DFT results

| compound | case | functional | remark | result |
|---|---|---|---|---|
| RhCl(PF3)2(ads) → Rh(PF3)2(ads) + Cl(ads) on Rh(111) at an O precoverage of 10.2 nm⁻² | 1.57 nm² surface supercell | harmonic transition-state theory on r2SCAN+rVV10//rev-vdW-DF2 | the same calculation in rev-vdW-DF2 missed its lab check on clean surfaces' barriers; the barrier may be too high, as the path starts above the reactants' lowest state; the slab's lower magnetic state isn't used; may be too fast, as any rise to the separated fragments isn't counted | log10(k<sub>f</sub>/s⁻¹) at 200 °C 4.7; log10(k<sub>f</sub>/s⁻¹) at 300 °C 6.2; log10(k<sub>f</sub>/s⁻¹) at 400 °C 7.2; common logarithm of the reaction probability per surface collision from the gas phase at 300 °C, layer blocking not included 0.0 |
| decomposition of adsorbed Mo((CH<sub>3</sub>)<sub>3</sub>CN)2Cl<sub>2</sub> into Mo(CH<sub>3</sub>C(CH<sub>2</sub>)(CH<sub>3</sub>)N)((CH<sub>3</sub>)<sub>3</sub>CN)Cl<sub>2</sub>* plus H* on molybdenum ((110) facet) preloaded with 11.4 Si per square nanometre | surface cell area 1.75 nm² | harmonic transition-state theory on RPBE//rev-vdW-DF2 | the surface itself rearranges; an adsorbed state may be short-lived; may be too fast, as any rise to the separated fragments isn't counted; the reactant is unbound in this method, so this means little | log10(k<sub>f</sub>/s⁻¹) at 200 °C -5.1; log10(k<sub>f</sub>/s⁻¹) at 300 °C -2.0; log10(k<sub>f</sub>/s⁻¹) at 400 °C 0.1 |
| dissociation step *SiH<sub>3</sub>SiHSiH<sub>2</sub> → *SiH<sub>2</sub>SiH + *SiH<sub>3</sub> on the (110) facet of CoSi<sub>2</sub> terminated by both Co and Si | - | harmonic transition-state theory on RPBE//rev-vdW-DF2 | the saddle is mainly another motion than the bond's breaking | log10(k<sub>f</sub>/s⁻¹) at 200 °C 11.1; log10(k<sub>f</sub>/s⁻¹) at 300 °C 11.3; log10(k<sub>f</sub>/s⁻¹) at 400 °C 11.4; log10 k<sub>b</sub> (s⁻¹ per site, unit coverages) at 300 °C 5.0 |
| the reaction CH3N(C)CHCO* → CH3N(C)CH* + CO* on Co(0001) | - | harmonic transition-state theory on r2SCAN+rVV10//rev-vdW-DF2 | the same calculation in rev-vdW-DF2 missed its lab check on barriers | log10(k<sub>f</sub>/s⁻¹) at 200 °C 4.0; log10(k<sub>f</sub>/s⁻¹) at 300 °C 5.6; log10(k<sub>f</sub>/s⁻¹) at 400 °C 6.8; log10 k<sub>b</sub> (s⁻¹ per site, unit coverages) at 300 °C 6.6 |
| dissociation of adsorbed HF into adsorbed F and H on Si-terminated Mo<sub>3</sub>Si(110) precovered with 8.9 F per nm² | surface cell area 1.35 nm² | harmonic transition-state theory on rev-vdW-DF2 | this method missed its lab check on clean surfaces' barriers; the surface itself rearranges | log10(k<sub>f</sub>/s⁻¹) at 200 °C 4.4; log10(k<sub>f</sub>/s⁻¹) at 300 °C 6.0; log10(k<sub>f</sub>/s⁻¹) at 400 °C 7.1; log10 k<sub>b</sub> (s⁻¹ per site, unit coverages) at 300 °C 1.3 |
| elementary step *SiF<sub>2</sub> → *SiF + *F on the Si/Ti-terminated (131) facet of TiSi<sub>2</sub> (C54 structure, a < b < c) | - | harmonic transition-state theory on optB88-vdW//rev-vdW-DF2 | the same calculation in rev-vdW-DF2 missed its lab check on barriers | log10(k<sub>f</sub>/s⁻¹) at 200 °C 12.3; log10(k<sub>f</sub>/s⁻¹) at 300 °C 12.4; log10(k<sub>f</sub>/s⁻¹) at 400 °C 12.5; log10 k<sub>b</sub> (s⁻¹ per site, unit coverages) at 300 °C 8.6; log10 of the reaction probability per incident gas molecule at 300 °C 0.0 |
| reaction of adsorbed Al(N(CH3)2)3 with adsorbed RuCl4 to give adsorbed Al(N(CH3)2)3Cl and RuCl3 on the Al/Ru-terminated (110) surface of RuAl | - | harmonic transition-state theory on optB88-vdW//rev-vdW-DF2 | the same calculation in rev-vdW-DF2 missed its lab check on barriers; further bonds break past the saddle | 200 °C forward rate constant per site at unit coverages, log10(k/s⁻¹) 3.0; 300 °C forward rate constant per site at unit coverages, log10(k/s⁻¹) 5.0; 400 °C forward rate constant per site at unit coverages, log10(k/s⁻¹) 6.3; log10 k<sub>b</sub> (s⁻¹ per site, unit coverages) at 300 °C 10.2 |
| Ir(CH<sub>2</sub>CHCH)(CO)<sub>3</sub>* dissociation into Ir(CO)<sub>3</sub>* and CH<sub>2</sub>CHCH* on Ir(100) | - | harmonic transition-state theory on r2SCAN+rVV10//rev-vdW-DF2 | the same calculation in rev-vdW-DF2 missed its lab check on barriers | log10(k<sub>f</sub>/s⁻¹) at 200 °C 11.4; log10(k<sub>f</sub>/s⁻¹) at 300 °C 11.6; log10(k<sub>f</sub>/s⁻¹) at 400 °C 11.8; log10 k<sub>b</sub> (s⁻¹ per site, unit coverages) at 300 °C 6.7 |
| the reaction Si3H8* → SiH3SiH2SiH2* + H* on Si-terminated tetragonal MoSi2(112) precovered with 6.5 Br per nm² | 1.24 nm² cell | harmonic transition-state theory on RPBE//rev-vdW-DF2 | the surface itself rearranges; the layer has a lower arrangement that the search missed; the layer rearranges into a higher form than its reference, and a lower one may exist; the reactant is unbound in this method, so this means little | log10(k<sub>f</sub>/s⁻¹) at 200 °C -6.9; log10(k<sub>f</sub>/s⁻¹) at 300 °C -3.7; log10(k<sub>f</sub>/s⁻¹) at 400 °C -1.4 |
| reaction H<sub>2</sub>* → 2 H* on H-precovered (17.9 nm⁻²), Co/Si-terminated CoSi(100) | surface cell area 1.17 nm² | harmonic transition-state theory on optB88-vdW//rev-vdW-DF2 | the same calculation in rev-vdW-DF2 missed its lab check on clean surfaces' barriers; getting through the layer probably has a higher barrier | log10(k<sub>f</sub>/s⁻¹) at 200 °C 8.1; log10(k<sub>f</sub>/s⁻¹) at 300 °C 8.4; log10(k<sub>f</sub>/s⁻¹) at 400 °C 8.7; log10 k<sub>b</sub> (s⁻¹ per site, unit coverages) at 300 °C 13.0; common logarithm of the reaction probability per surface collision from the gas phase at 300 °C, layer blocking not included -3.2 |
| the reaction Ru(dmpd)2* + O* → Ru(CH3C(CH)CHC(CH2)CH3)(dmpd)* + OH* on Ru(10-15) precovered with 5.9 O per nm² | 1.69 nm² cell, dmpd: 2,4-dimethylpentadienyl | harmonic transition-state theory on RPBE//rev-vdW-DF2 | the layer rearranges into a higher form than its reference, and a lower one may exist; the search may have missed a lower arrangement of the layer; may be too fast, as any rise to the separated fragments isn't counted | 200 °C forward rate constant per site at unit coverages, log10(k/s⁻¹) -2.8; 300 °C forward rate constant per site at unit coverages, log10(k/s⁻¹) -0.1; 400 °C forward rate constant per site at unit coverages, log10(k/s⁻¹) 1.9 |
| reaction ScCp3* → ScCp2* + (Cp)* on Al/Sc-terminated Al3Sc(111) precovered with 10.3 Sc per nm² | surface cell area 2.03 nm² | harmonic transition-state theory on rev-vdW-DF2 | this method missed its lab check on clean surfaces' barriers; an adsorbed state may be short-lived; it may split as it lands; the program warned about an electronic state; only an estimate, as no saddle converged; may be too fast, as any rise to the separated fragments isn't counted | log10(k<sub>f</sub>/s⁻¹) at 200 °C 9.1; log10(k<sub>f</sub>/s⁻¹) at 300 °C 9.8; log10(k<sub>f</sub>/s⁻¹) at 400 °C 10.4 |
| the reaction Cu(Me-amd)* → Cu* + Me-amd* on Al-terminated θ-CuAl2(001) precovered with 15.7 Al per nm² | 1.46 nm² cell, Me-amd: N,N'-dimethylacetamidinate | harmonic transition-state theory on RPBE//rev-vdW-DF2 | the surface itself rearranges; an adsorbed state may be short-lived; may be too fast, as any rise to the separated fragments isn't counted | log10(k<sub>f</sub>/s⁻¹) at 200 °C 7.6; log10(k<sub>f</sub>/s⁻¹) at 300 °C 8.5; log10(k<sub>f</sub>/s⁻¹) at 400 °C 9.1 |
| the reaction TaCpN* + H* → TaN* + CpH* on N-terminated ε-TaN(10-11) | - | harmonic transition-state theory on rev-vdW-DF2 | this method missed its lab check on barriers; the saddle is only one stage's, and another may be higher; DFT didn't follow the whole path | 200 °C forward rate constant per site at unit coverages, log10(k/s⁻¹) -20.5; 300 °C forward rate constant per site at unit coverages, log10(k/s⁻¹) -14.7; 400 °C forward rate constant per site at unit coverages, log10(k/s⁻¹) -10.6; log10 k<sub>b</sub> (s⁻¹ per site, unit coverages) at 300 °C -1.0 |
| reaction Ta((CH3)3CN)(N(CH3)2)* → Ta(N(CH3)2)* + (CH3)3CN* on Al-terminated Al3Ta(110) precovered with 17.2 Al per nm² | surface cell area 1.4 nm² | harmonic transition-state theory on r2SCAN+rVV10//rev-vdW-DF2 | the same calculation in rev-vdW-DF2 missed its lab check on clean surfaces' barriers; the surface itself rearranges; the barrier may be too high, as the path starts above the reactants' lowest state; the saddle has no imaginary mode on a rigid slab; a lower path, on which other bonds change too, may exist | log10(k<sub>f</sub>/s⁻¹) at 200 °C 1.7; log10(k<sub>f</sub>/s⁻¹) at 300 °C 3.6; log10(k<sub>f</sub>/s⁻¹) at 400 °C 4.9 |
| dissociation of adsorbed C<sub>2</sub>H<sub>5</sub> into adsorbed CH<sub>3</sub> and CH<sub>2</sub> on the Al-terminated Ni<sub>2</sub>Al<sub>3</sub>(10-11) surface | - | harmonic transition-state theory on optB88-vdW//rev-vdW-DF2 | the same calculation in rev-vdW-DF2 missed its lab check on barriers | log10(k<sub>f</sub>/s⁻¹) at 200 °C -6.5; log10(k<sub>f</sub>/s⁻¹) at 300 °C -3.1; log10(k<sub>f</sub>/s⁻¹) at 400 °C -0.6; log10 k<sub>b</sub> (s⁻¹ per site, unit coverages) at 300 °C -8.2 |
| elementary step SiCl<sub>2</sub>I* + * → SiCl<sub>2</sub>* + I* on Mo<sub>5</sub>Si<sub>3</sub>(110) with Si termination | - | harmonic transition-state theory on RPBE//rev-vdW-DF2 | the saddle is mainly another motion than the bond's breaking | log10(k<sub>f</sub>/s⁻¹) at 200 °C 13.0; log10(k<sub>f</sub>/s⁻¹) at 300 °C 13.1; log10(k<sub>f</sub>/s⁻¹) at 400 °C 13.1; log10 k<sub>b</sub> (s⁻¹ per site, unit coverages) at 300 °C -1.1 |
| the reaction AlI3* → AlI2* + I* on Al/Ni-terminated NiAl(110) precovered with 8.5 CO per nm² | 0.94 nm² cell | harmonic transition-state theory on r2SCAN+rVV10//rev-vdW-DF2 | the same calculation in rev-vdW-DF2 missed its lab check on clean surfaces' barriers; may be too fast, as any rise to the separated fragments isn't counted | log10(k<sub>f</sub>/s⁻¹) at 200 °C 4.0; log10(k<sub>f</sub>/s⁻¹) at 300 °C 5.3; log10(k<sub>f</sub>/s⁻¹) at 400 °C 6.3 |
| reaction Hf(CH3)(Cp)* → Hf(CH3)* + (Cp)* on Hf/N-terminated HfN(100) | - | harmonic transition-state theory on rev-vdW-DF2 | this method missed its lab check on barriers; DFT didn't follow the whole path | log10(k<sub>f</sub>/s⁻¹) at 200 °C -3.5; log10(k<sub>f</sub>/s⁻¹) at 300 °C -0.7; log10(k<sub>f</sub>/s⁻¹) at 400 °C 1.2; log10 k<sub>b</sub> (s⁻¹ per site, unit coverages) at 300 °C 9.3 |
| surface reaction NH<sub>2</sub>* + O* ⟶ NH* + OH* over a ZrSi<sub>2</sub>(021) slab with Si termination, in the c < a < b axis setting | - | harmonic transition-state theory on optB88-vdW//rev-vdW-DF2 | the same calculation in rev-vdW-DF2 missed its lab check on barriers | 200 °C forward rate constant per site at unit coverages, log10(k/s⁻¹) 3.4; 300 °C forward rate constant per site at unit coverages, log10(k/s⁻¹) 5.0; 400 °C forward rate constant per site at unit coverages, log10(k/s⁻¹) 6.1; log10 k<sub>b</sub> (s⁻¹ per site, unit coverages) at 300 °C 9.5 |
| reaction Ni(tmeda)Cl2* → NiCl2* + tmeda* on Ni/Si-terminated NiSi(111) precovered with 3.9 I per nm² | 1.54 nm² cell, tmeda: tetramethylethylenediamine | harmonic transition-state theory on RPBE//rev-vdW-DF2 | the path may rise further; only an estimate, as no saddle converged; may be too fast, as any rise to the separated fragments isn't counted; may be bound too weakly, as this method favours another spin; the reactant is unbound in this method, so this means little | log10(k<sub>f</sub>/s⁻¹) at 200 °C 4.0; log10(k<sub>f</sub>/s⁻¹) at 300 °C 5.4; log10(k<sub>f</sub>/s⁻¹) at 400 °C 6.3 |
| reaction Ni(Me-amd)* → Ni* + Me-amd* on Si-terminated NiSi2(111) precovered with 5.2 Cl per nm² | 1.15 nm² cell, Me-amd: N,N'-dimethylacetamidinate | harmonic transition-state theory on optB88-vdW//rev-vdW-DF2 | the same calculation in rev-vdW-DF2 missed its lab check on clean surfaces' barriers | log10(k<sub>f</sub>/s⁻¹) at 200 °C -3.0; log10(k<sub>f</sub>/s⁻¹) at 300 °C -0.2; log10(k<sub>f</sub>/s⁻¹) at 400 °C 1.7; log10 k<sub>b</sub> (s⁻¹ per site, unit coverages) at 300 °C -0.7 |
| reaction Ti(CH3)Cl3* + H* → Ti(CH3)Cl2* + HCl* on Al-terminated γ-TiAl(110) precovered with 8.8 H per nm² | surface cell area 1.37 nm² | harmonic transition-state theory on optB88-vdW//rev-vdW-DF2 | the same calculation in rev-vdW-DF2 missed its lab check on clean surfaces' barriers; only an estimate, as no saddle converged; may be too fast, as any rise to the separated fragments isn't counted | 200 °C forward rate constant per site at unit coverages, log10(k/s⁻¹) -8.8; 300 °C forward rate constant per site at unit coverages, log10(k/s⁻¹) -4.7; 400 °C forward rate constant per site at unit coverages, log10(k/s⁻¹) -1.8 |
| reaction Al(dmap)(CH3)* → Al(CH3)* + dmap* on Al/Cu-terminated η2-CuAl(001) (axes b < c < a) | dmap: 1-dimethylamino-2-propoxide | harmonic transition-state theory on optB88-vdW//rev-vdW-DF2 | the same calculation in rev-vdW-DF2 missed its lab check on barriers; DFT didn't follow the whole path | log10(k<sub>f</sub>/s⁻¹) at 200 °C 4.4; log10(k<sub>f</sub>/s⁻¹) at 300 °C 6.0; log10(k<sub>f</sub>/s⁻¹) at 400 °C 7.1; log10 k<sub>b</sub> (s⁻¹ per site, unit coverages) at 300 °C 7.8 |
| the reaction Al(CH3)2Cl* → Al(CH3)Cl* + CH3* on Al/Ir-terminated IrAl(110) precovered with 2.9 CH2CHCH2 per nm² | 1.02 nm² cell | harmonic transition-state theory on rev-vdW-DF2 | this method missed its lab check on clean surfaces' barriers; no saddle, and the path may rise further; may be too fast, as any rise to the separated fragments isn't counted | log10(k<sub>f</sub>/s⁻¹) at 200 °C 8.7; log10(k<sub>f</sub>/s⁻¹) at 300 °C 9.3; log10(k<sub>f</sub>/s⁻¹) at 400 °C 9.8; common logarithm of the reaction probability per surface collision from the gas phase at 300 °C, layer blocking not included 0.0 |
| cleavage of SiH<sub>2</sub>Cl<sub>2</sub>* into SiH<sub>2</sub>Cl* and Cl* on CsCl-structured RuSi(110) with Ru/Si termination and 12.3 preadsorbed O per nm² | surface cell area 0.97 nm² | harmonic transition-state theory on optB88-vdW//rev-vdW-DF2 | the same calculation in rev-vdW-DF2 missed its lab check on clean surfaces' barriers; the surface itself rearranges; it may split as it lands; the layer has a lower arrangement that the search missed; the layer rearranges into a higher form than its reference, and a lower one may exist; the search may have missed a lower arrangement of the layer; may include a further rebuilding of the surface; only an estimate, as no saddle converged | log10(k<sub>f</sub>/s⁻¹) at 200 °C -11.1; log10(k<sub>f</sub>/s⁻¹) at 300 °C -7.0; log10(k<sub>f</sub>/s⁻¹) at 400 °C -4.2 |